First-principles data

crystal, symmetry, method, remark, mixing enthalpy with respect to Cm MgSiO3 and Cm MgGeO3 [meV per atom]
Mg2SiGeO6, Cm, LDA, doubtful: it includes the strain energy of another functional's geometry, -20.49